Calculated properties

insertion reaction HfCl4 + SiH2 → Hf(SiH2Cl)Cl3 in the gas phase
functional: ωB97X-D3(BJ)
Hf-Cl distance (reacting bond in the first reactant): 2.31 Å
Hf-Cl Mayer bond order (reacting bond in the first reactant): 1.17
Hirshfeld charge on the Hf in the first reactant: 0.66 e

transition state of the gas-phase reaction HfCpCl3 + Si(OSiH3)3 → HfCpCl2 + SiCl(OSiH3)3, doublet path; second reactant: a molecular model of an E′ centre, which is a threefold Si with an unpaired electron; surface modeled: silica
functional: ωB97X-D3(BJ)
Hf-Cl distance (breaking bond): 2.60 Å
Hf-Cl Mayer bond order (breaking bond): 0.45
Si-Cl distance (forming bond): 2.17 Å
Si-Cl Mayer bond order (forming bond): 0.83

reactant complex of the gas-phase reaction HfCp2Cl2 + Si(OH)(NH2)3 → Hf(OSi(NH2)3)Cp2Cl + HCl, singlet; second reactant: a molecular model of a silanol on nitride; surface modeled: silicon nitride
functional: ωB97X-D3(BJ)
Hf-Cl distance (bond that the reaction breaks): 2.43 Å
Hf-Cl Mayer bond order (bond that the reaction breaks): 0.93
H-O distance (bond that the reaction breaks): 0.97 Å
H-O Mayer bond order (bond that the reaction breaks): 0.88
Hf-O distance (bond that the reaction forms): 4.13 Å
Hf-O Mayer bond order (bond that the reaction forms): 0.03

gaseous HfCl(NH2)⁺, doublet, cation of: amidochlorohafnium
functional: ωB97X-D3(BJ)
Hf-Cl distance: 2.250 Å
Hf-N distance: 1.942 Å
Cl-Hf-N angle: 108 degrees

transition state of the gas-phase reaction HfCp2Cl2 + SiH3NHSiH3 → Hf(N(SiH3)2)Cp2Cl + HCl, singlet path; second reactant: a molecular model of an imide bridge; surface modeled: silicon nitride
functional: ωB97X-D3(BJ)
Hf-Cl distance (breaking bond): 3.88 Å
Hf-Cl Mayer bond order (breaking bond): 0.16
H-N distance (breaking bond): 1.38 Å
H-N Mayer bond order (breaking bond): 0.26
Hf-N distance (forming bond): 2.19 Å
Hf-N Mayer bond order (forming bond): 0.68

HfCl4 + cyclo-(OSiH2OSiH2OSiH2OSiH2) → Hf(OSiH2OSiH2OSiH2OSiH2Cl)Cl3 transition state (gas phase), singlet path; second reactant: a molecular model of a siloxane ring of four Si; surface modeled: silica
functional: ωB97X-D3(BJ)
remark: another of the model's groups binds in the highest saddle, which may lie too low
Hf-Cl distance (breaking bond): 2.67 Å
Hf-Cl Mayer bond order (breaking bond): 0.41
Si-O distance (breaking bond): 1.88 Å
Si-O Mayer bond order (breaking bond): 0.66
Hf-O distance (forming bond): 2.13 Å
Hf-O Mayer bond order (forming bond): 0.51

gaseous HfCl3(OSiMe3)
functional: PBE0-D3(BJ)
Hf-Cl distance (centre to ligand): 2.325 Å
Hf-O distance (centre to ligand): 1.871 Å
intrinsic atomic orbital charge on the central Hf: 1.34 e
Bader charge on the central Hf: 2.50 e

pre-reaction adduct for gas-phase formation of HfCl3F and SiCl(OSiH3)3 from HfCl4 and SiF(OSiH3)3, singlet; second reactant: a molecular model of a fluoride; surface modeled: silica
functional: ωB97X-D3(BJ)
Hf-Cl distance (bond that the reaction breaks): 2.36 Å
Hf-Cl Mayer bond order (bond that the reaction breaks): 1.01
Si-F distance (bond that the reaction breaks): 1.65 Å
Si-F Mayer bond order (bond that the reaction breaks): 0.87
Hf-F distance (bond that the reaction forms): 2.35 Å
Hf-F Mayer bond order (bond that the reaction forms): 0.20

gaseous HfCl2(NEt2)⁻, singlet, anion of: dichloro(diethylamido)hafnium
functional: ωB97X-D3(BJ)
Hf-Cl distance (center to ligand): 2.412 Å
Hf-N distance: 2.036 Å
Cl-Hf-Cl angle: 145 degrees
Cl-Hf-N angle: 107 degrees

gaseous HfCl(NMe2)⁻, doublet, anion of: chloro(dimethylamido)hafnium
functional: ωB97X-D3(BJ)
Hf-Cl distance: 2.444 Å
Hf-N distance: 2.074 Å
Cl-Hf-N angle: 153 degrees

gaseous HfCl, name: hafnium monochloride
functional: ωB97X-D3(BJ)
Hf-Cl distance: 2.310 Å

gaseous HfCl3⁺, singlet, cation of: hafnium trichloride
functional: ωB97X-D3(BJ)
Hf-Cl distance (center to ligand): 2.254 Å
Cl-Hf-Cl angle: 111 degrees

transition state for HfCl4 + Si(OSiH3)3 → HfCl3 + SiCl(OSiH3)3 in the gas phase, doublet path; second reactant: a molecular model of an E′ centre, which is a threefold Si with an unpaired electron; surface modeled: silica
functional: ωB97X-D3(BJ)
remark: another of the model's groups binds in the highest saddle, which may lie too low
Hf-Cl distance (breaking bond): 2.54 Å
Hf-Cl Mayer bond order (breaking bond): 0.60
Si-Cl distance (forming bond): 2.41 Å
Si-Cl Mayer bond order (forming bond): 0.54

gas-phase reaction HfCl4 + SiH3NHSiH3 → Hf(N(SiH3)2)Cl3 + HCl, second reactant: a molecular model of an imide bridge; surface modeled: silicon nitride
functional: ωB97X-D3(BJ)
Hf-Cl distance (reacting bond in the first reactant): 2.31 Å
Hf-Cl Mayer bond order (reacting bond in the first reactant): 1.17
Hirshfeld charge on the Hf in the first reactant: 0.66 e
H-N distance (reacting bond in the second reactant): 1.01 Å
H-N Mayer bond order (reacting bond in the second reactant): 0.91

gas-phase reaction HfCp2Cl2 + cyclo[CH2SiH2CH2SiH2] → Hf(CH2SiH2CH2SiH2Cl)Cp2Cl, second reactant: a molecular model of a carbosilane ring of two Si; surface modeled: a low-k organosilicate
functional: ωB97X-D3(BJ)
Hf-Cl distance (reacting bond in the first reactant): 2.41 Å
Hf-Cl Mayer bond order (reacting bond in the first reactant): 1.03
Hirshfeld charge on the Hf in the first reactant: 0.51 e
Si-C distance (reacting bond in the second reactant): 1.89 Å
Si-C Mayer bond order (reacting bond in the second reactant): 1.03
Hirshfeld charge on the Si at the reaction site in the second reactant: 0.34 e

gaseous HfCl(NH2)⁻, doublet, anion of: amidochlorohafnium
functional: ωB97X-D3(BJ)
Hf-Cl distance: 2.452 Å
Hf-N distance: 2.069 Å
Cl-Hf-N angle: 158 degrees

gas-phase reaction HfCpCl3 + Si(NH2)3 → HfCpCl2 + SiCl(NH2)3, second reactant: a molecular model of a K centre, which is a threefold Si with an unpaired electron; surface modeled: silicon nitride
functional: ωB97X-D3(BJ)
Hf-Cl distance (reacting bond in the first reactant): 2.35 Å
Hf-Cl Mayer bond order (reacting bond in the first reactant): 1.10
Hirshfeld charge on the Hf in the first reactant: 0.56 e

gaseous HfCl(NMe2)3⁺, doublet, cation of: chlorotris(dimethylamido)hafnium
functional: ωB97X-D3(BJ)
Hf-Cl distance: 2.349 Å
shortest Hf-N distance (center to ligand): 1.985 Å
longest Hf-N distance (center to ligand): 2.223 Å
smallest Cl-Hf-N angle: 106 degrees
largest Cl-Hf-N angle: 118 degrees
smallest N-Hf-N angle: 99 degrees

activated complex of the bimolecular gas-phase abstraction in which HfCl4 and CH3 react to form HfCl3 and CH3Cl, doublet path
functional: ωB97X-D3(BJ)
Hf-Cl distance (breaking bond): 2.39 Å
Hf-Cl Mayer bond order (breaking bond): 0.91
C-Cl distance (forming bond): 1.97 Å
C-Cl Mayer bond order (forming bond): 0.62

transition state for the gas-phase silylation reaction HfCl4 + SiH4 → Hf(SiH3)Cl3 + HCl, singlet path
functional: ωB97X-D3(BJ)
Hf-Cl distance (breaking bond): 2.67 Å
Hf-Cl Mayer bond order (breaking bond): 0.47
H-Si distance (breaking bond): 2.09 Å
H-Si Mayer bond order (breaking bond): 0.17
Hf-Si distance (forming bond): 2.79 Å
Hf-Si Mayer bond order (forming bond): 0.77

the transition state of the gas-phase reaction HfCl4 + SiF(OSiH3)3 → HfCl3F + SiCl(OSiH3)3, singlet path; second reactant: a molecular model of a fluoride; surface modeled: silica
functional: ωB97X-D3(BJ)
remark: another of the model's groups binds in the highest saddle, which may lie too low
Hf-Cl distance (breaking bond): 2.60 Å
Hf-Cl Mayer bond order (breaking bond): 0.53
Si-F distance (breaking bond): 1.75 Å
Si-F Mayer bond order (breaking bond): 0.77
Hf-F distance (forming bond): 2.21 Å
Hf-F Mayer bond order (forming bond): 0.37

post-reaction complex for the gas-phase silyl transfer HfCl4 + SiH2Cl2 → Hf(SiHCl2)Cl3 + HCl, singlet
functional: ωB97X-D3(BJ)
Hf-Cl distance (bond that the reaction breaks): 2.79 Å
Hf-Cl Mayer bond order (bond that the reaction breaks): 0.34
H-Si distance (bond that the reaction breaks): 2.83 Å
H-Si Mayer bond order (bond that the reaction breaks): 0.00
Hf-Si distance (bond that the reaction forms): 2.67 Å
Hf-Si Mayer bond order (bond that the reaction forms): 0.73

formation of Hf(N(CH3)2)Cl3 and Al(N(CH3)2)2Cl from HfCl4 and Al(N(CH3)2)3 via gas-phase ligand exchange
functional: ωB97X-D3(BJ)
Hf-Cl distance (reacting bond in the first reactant): 2.31 Å
Hf-Cl Mayer bond order (reacting bond in the first reactant): 1.17
Hirshfeld charge on the Hf in the first reactant: 0.66 e
Al-N distance (reacting bond in the second reactant): 1.78 Å
Al-N Mayer bond order (reacting bond in the second reactant): 1.11
Hirshfeld charge on the Al in the second reactant: 0.58 e

gas-phase reaction HfCl4 + SiH(NH2)3 → HfHCl3 + SiCl(NH2)3, second reactant: a molecular model of a hydride on nitride; surface modeled: silicon nitride
functional: ωB97X-D3(BJ)
Hf-Cl distance (reacting bond in the first reactant): 2.31 Å
Hf-Cl Mayer bond order (reacting bond in the first reactant): 1.17
Hirshfeld charge on the Hf in the first reactant: 0.66 e
Si-H distance (reacting bond in the second reactant): 1.49 Å
Si-H Mayer bond order (reacting bond in the second reactant): 0.95
Hirshfeld charge on the Si in the second reactant: 0.42 e

gaseous HfCl3(NEtMe)⁺, doublet, cation of: trichloro(ethylmethylamido)hafnium
functional: ωB97X-D3(BJ)
Hf-Cl distance (center to ligand): 2.291 Å
Hf-N distance: 2.216 Å
smallest Cl-Hf-Cl angle: 111 degrees
largest Cl-Hf-Cl angle: 116 degrees
smallest Cl-Hf-N angle: 102 degrees
largest Cl-Hf-N angle: 110 degrees

an intermediate of the gas-phase ligand exchange HfCl4 + AlI3 → HfCl3I + AlClI2, singlet, with both the old and the new bonds
functional: ωB97X-D3(BJ)
Hf-Cl distance (bond that the reaction breaks): 2.61 Å
Hf-Cl Mayer bond order (bond that the reaction breaks): 0.51
Al-I distance (bond that the reaction breaks): 2.60 Å
Al-I Mayer bond order (bond that the reaction breaks): 0.69
Hf-I distance (bond that the reaction forms): 2.84 Å
Hf-I Mayer bond order (bond that the reaction forms): 0.72

gaseous HfCl2(NH2)2, name: diamidodichlorohafnium
functional: ωB97X-D3(BJ)
Hf-Cl distance (center to ligand): 2.359 Å
Hf-N distance (center to ligand): 2.016 Å
Cl-Hf-Cl angle: 113 degrees
smallest Cl-Hf-N angle: 109 degrees
largest Cl-Hf-N angle: 110 degrees
N-Hf-N angle: 106 degrees

gaseous HfCl3(NH2), name: amidotrichlorohafnium
functional: ωB97X-D3(BJ)
Hf-Cl distance (center to ligand): 2.334 Å
Hf-N distance: 1.997 Å
smallest Cl-Hf-Cl angle: 109 degrees
largest Cl-Hf-Cl angle: 114 degrees
smallest Cl-Hf-N angle: 107 degrees
largest Cl-Hf-N angle: 110 degrees

gaseous HfCl3(OH)
functional: PBE0-D3(BJ)
Hf-Cl distance (centre to ligand): 2.321 Å
Hf-O distance (centre to ligand): 1.870 Å
intrinsic atomic orbital charge on the central Hf: 1.35 e
Bader charge on the central Hf: 2.52 e

reactant complex of the gas-phase reaction HfCl4 + cyclo[NHSiH2NHSiH2] → Hf(cyclo[NSiH2NHSiH2])Cl3 + HCl, singlet; second reactant: a molecular model of a silazane ring of two Si; surface modeled: silicon nitride
functional: ωB97X-D3(BJ)
Hf-Cl distance (bond that the reaction breaks): 2.36 Å
Hf-Cl Mayer bond order (bond that the reaction breaks): 1.05
H-N distance (bond that the reaction breaks): 1.02 Å
H-N Mayer bond order (bond that the reaction breaks): 0.90
Hf-N distance (bond that the reaction forms): 2.33 Å
Hf-N Mayer bond order (bond that the reaction forms): 0.42

gaseous HfCl3(acac)⁺, doublet, cation of: (acetylacetonato)trichlorohafnium
functional: ωB97X-D3(BJ)
Hf-Cl distance (center to ligand): 2.305 Å
shortest Hf-O distance (center to ligand): 2.189 Å
longest Hf-O distance (center to ligand): 2.262 Å
smallest Cl-Hf-Cl angle: 103 degrees
largest Cl-Hf-Cl angle: 116 degrees
smallest Cl-Hf-O angle: 86 degrees

the transition state of the gas-phase reaction HfCpCl3 + SiF(OSiH3)3 → HfCpCl2F + SiCl(OSiH3)3, singlet path; second reactant: a molecular model of a fluoride; surface modeled: silica
functional: ωB97X-D3(BJ)
remark: another of the model's groups binds in the highest saddle, which may lie too low
Hf-Cl distance (breaking bond): 2.67 Å
Hf-Cl Mayer bond order (breaking bond): 0.48
Si-F distance (breaking bond): 1.74 Å
Si-F Mayer bond order (breaking bond): 0.78
Hf-F distance (forming bond): 2.23 Å
Hf-F Mayer bond order (forming bond): 0.35